the 8-formula-unit BaZrO3 perovskite supercell with 6 Hf substituted for Zr (one quasi-random cell, stress-free, space group Pmma) was studied in DFT (LDA) (remark: not checked against measurements; its symmetry isn't settled), where its computed E_g equals 3.49 eV.

Within DFT-r2SCAN, a Ga atom (bonded to 4 O; 2.93 Å from the defect) at an O vacancy (charge 0; the missing O was bonded to 2 Ga and 1 Zn; nearest metals Ga at 1.7 Å, Zn at 1.9 Å, Ga at 2.9 Å, Ga at 3.0 Å and Ga at 3.6 Å) in amorphous GaZnO_x (Ga/Zn = 1/1) (remark: such values missed their lab check; a learned potential made the glass; includes a lasting rearrangement of the glass) is found to have a ⁷¹Ga NMR quadrupolar coupling parameter C_Q of 16.0 MHz and a quadrupolar asymmetry parameter η_Q of 0.26.

Within harmonic transition-state theory on optB88-vdW//rev-vdW-DF2, H2 dissociation (H2* → 2 H*) on Ir(111) with 2.5 preadsorbed Cp ligands per nm² (1.61 nm² of surface per periodic cell) (remark: the same calculation in rev-vdW-DF2 missed its lab check on clean surfaces' barriers; the saddle is mainly another motion than the bond's breaking) is found to have a log10 k_fwd (s⁻¹) at 200 °C of 9.2, a log10 k_fwd (s⁻¹) at 300 °C of 9.6, a log10 k_fwd (s⁻¹) at 400 °C of 9.9, a log10 k_b (s⁻¹ per site, unit coverages) at 300 °C of 5.4 and a log10 of the reactive uptake coefficient at 300 °C, excluding site blocking by the layer of -2.3.

Within r2SCAN+rVV10, the reaction N (adatom) + Sb (top layer) → N (top layer) + Sb (adatom) (incorporation of an adatom) on adsorbate-free GaSb(110) (cell cross-section 1.58 nm² parallel to the surface) (remark: includes a rearrangement of the surface) is found to have a Bader charge of the N atom in the top layer of -1.54 e.

Within PBEsol on r2SCAN+rVV10 geometries, a freestanding Hf0.5Zr0.5O2 membrane with (101) faces and 6 cation layers, derived from the tetragonal P42/nmc polymorph (indexed on a 3.6 × 3.6 × 5.2 Å cell, Hf and Zr in alternate planes, 1×2 cell, bare, doped with 1 Si for Hf per 90 Å² cell, dopants in the outermost cation layer at the face with the lower vacuum level before doping) (remark: not checked against measurements) is found to have an energy of solution of silicon from α-cristobalite, releasing monoclinic HfO2 of 0.510 eV per Si and a doping-induced change in the work function difference between faces (initially higher vacuum-level face minus initially lower) of -0.29 eV.

the reaction Si2H6* → 2 SiH3* on Si-terminated tetragonal MoSi2(112) precovered with 5.6 I per nm² (1.24 nm² of surface per periodic cell) was studied in RPBE//rev-vdW-DF2 (remark: the barrier may be far too high, as the path may not begin at the reactant's lowest pose; the surface itself rearranges; the layer rearranges into a higher form than its reference, and a lower one may exist; the search may have missed a lower arrangement of the layer), where its transition-state energy referenced to the vapor-phase reactant equals 3.16 eV and its change in transition-state energy from the clean surface, with both energies relative to the gas equals 2.22 eV.

Within HSE06-D3(BJ)//r2SCAN+rVV10, the etch step (*O)2SiCl2 + HCl(g) → (*O)SiCl3 + *OH (HCl breaking the Si-O back bond) on α-quartz SiO2(0001) with 9.7 geminal silanols per nm² (1.44 nm² cell) (remark: r2SCAN+rVV10 missed its lab check on barriers) is found to have a forward barrier from the adsorbed state of 1.72 eV, a transition-state energy relative to the separated reactants of 1.45 eV, a ΔE‡_rev of 0.55 eV and a largest energy rise from any state to a later one on the reaction profile (overall barrier) of 1.72 eV.

an O vacancy with added 2 F near the interface of amorphous SiO2 on amorphous InGaZnO4 (model 2) (a-SiO2 side of interface 2, d = 5.7 Å) was studied in HISS (remark: one site in one model; a lower state of another sort isn't counted; not checked against measurements), where its energy released on binding 2 free F atoms, for E_F = E_VBM of amorphous InGaZnO4 equals 5.87 eV and its energy required to remove 2 F as free atoms, with E_F at the mid-gap of amorphous InGaZnO4 equals 9.42 eV.

The etch step *Sr + *OH + HF(g) + HF(g) → *Sr-F + HF(g) + H2O(g) (HF turning OH into H2O, with a second HF as the proton's relay, with its F going to Sr) on hydroxylated tetragonal SrTiO3(001), SrO-ended, with 3.3 OH that bridge two Sr and 3.3 lattice OH per nm² (1.21 nm² cell) was studied in ωB97M-V//r2SCAN+rVV10 (remark: not checked against measurements; a better way to the gas may need less; other bonds change too; the surface is metastable, as it has a lower form), where its E_des of both gaseous products equals 2.80 eV.

Within PW6B95-D3(BJ)//ωB97X-D3(BJ), the reactant complex of the gas-phase ligand exchange Co(tmeda)Cl2 + Al(C2H5)3 → Co(tmeda)(C2H5)Cl + Al(C2H5)2Cl (quartet; tmeda: tetramethylethylenediamine) (remark: not checked against measurements) is found to have a H(298 K) − ΣH(free reactants, 298 K) of -84.0 kJ mol⁻¹.

Within DFT-HSE06, Si on Ge's site next to a vacancy of Ge in rutile GeO2 (P42/mnm) (charge -2, spin 1, about C1 symmetry, nucleus: O with 3 Ge at 1.86 to 1.93 Å, 2.56 Å from the atom with the most spin) is found to have a ¹⁷O A-tensor eigenvalue of smallest magnitude of -0.14 MHz, a ¹⁷O principal hyperfine coupling constant (middle by magnitude) of -0.56 MHz, a largest-magnitude principal value of the ¹⁷O hyperfine tensor of -6.98 MHz and a core spin-polarisation contribution to A_iso(¹⁷O) of 1.69 MHz.

A Ga atom (bonded to 4 O at 1.83 to 1.89 Å) (the higher in coupling of 2 such) in amorphous In-Ga-Zn oxide (In:Ga:Zn = 3:2:1) (defect-free, quenched sample 7) was studied in LAK on r2SCAN geometries (remark: such values missed their lab check; a learned potential made the glass), where its ⁷¹Ga NMR quadrupolar coupling parameter C_Q equals 16.1 MHz.